Simulation summary

With Boltzmann equation in r2SCAN, we obtain for K₂NiH₄ [I4/mmm] (temperature: 300) a mean lattice thermal conductivity in r2SCAN at 300 K of 3.87 W/(m K), a lattice thermal conductivity in its worst direction at 300 K by the Boltzmann equation in r2SCAN of 3.86 W/(m K), a ratio of the best direction's lattice thermal conductivity to the worst's at 300 K by the Boltzmann equation in r2SCAN of 1.01, a mean width of the phonons, as a share of their frequency, at 300 K by the Boltzmann equation in r2SCAN of 7.10 % and a share of the lattice thermal conductivity that is tunnelling between modes at 300 K by the Boltzmann equation in r2SCAN of 6.00 %.
With r2SCAN, we obtain for Ti2NbWC4 [I-4m2] a bulk modulus of 311 GPa.
With r2SCAN+rVV10, we obtain for ordered GeSb₀.₅As₁.₅ [Pbam] a density of 5.43 g/cm³, an energy above competing phases of -7 meV/atom and a cohesive energy of 3.40 eV/atom.
With r2SCAN+rVV10, we obtain for ordered YTe₀.₅Se₀.₅ [R-3m] a plasma frequency along a of 3.74 eV, a plasma frequency along b of 3.74 eV, a plasma frequency along c of 2.08 eV and a highest plasma frequency of any direction of 3.74 eV.